DFT results

corundum (Al2O3), H_i, charge 0, spin 1/2, about S6 symmetry, nucleus: Al with 6 O at 1.85 to 1.98 Å, 2.77 Å from the atom with the most spin, mean of 6 alike
functional: r²SCAN on HSE06 geometries
remark: this charge is never the stable one; the isotropic part lacks core polarization
isotropic component of the aluminum-27 hyperfine interaction: -2.56 MHz
axial part b of the aluminum-27 hyperfine interaction (A∥ = A_iso + 2b): 0.70 MHz